DFT results

FeRhNi4 (Amm2), +1% biaxial strain parallel to (001) by PET-OMat-S (machine-learned potential) → volume per atom 12 Å3/atom